## Mg$_{2}$RhPt$_{3}$Si$_{4}$ (P$\bar{4}$m2)
DFT (r2SCAN) results
ε′(633 nm): -5.2
imaginary dielectric function ε$_{2}$(633 nm): 20

## Zr$_{5}$ZnSb$_{2}$ (I4/mcm)
DFT (r2SCAN) results
density of states at the Fermi level: 0.60 per eV per atom